Computed values

Sb4N6Se (space group Pnnm, No. 58) by TASK -> calculated band gap 1.0 eV